At the DFT (r2SCAN) level, Pt3CoSc4 in Pmm2, No. 25 shows a density of states within about 0.2 eV of the Fermi level of 0.722 states/eV per atom and a spin polarisation near the Fermi level of -2.32 %.

According to hybrid DFT (HSE06), Rh2FeHf3 in P4/mmm, No. 123 (ε_biax = +2.4% in the (001) plane) has a theoretical band gap of 0.00 eV.